First-principles data

## regular Si atom (as a self-trapping site) near the interface of HfO2/SiO2 on Si(001) (model 2), 1.9 Å into the amorphous SiO2 from interface 1, the upper (001) face of Si against SiO2, at a site bonded to 4 O
TASK results
remark: one site in one model; shallow levels aren't counted
q for all EF within the Si band gap: 0.00 e

## O_i near the SiO₂/Si(001) interface in model 2, 0.0 Å into the Si from interface 1, bonded to 2 Si at charge 0
DFT (r2SCAN) results
remark: one site in one model; shallow levels aren't counted; the defect moves or rebonds away from this site
q for all EF within the Si band gap: 0.00 e